compound  symmetry  case  functional  CBM depth below vacuum [eV]
HfGeO4  P4/nbm  (100) surface, 7.6 Å film  r2SCAN meta-GGA  3.67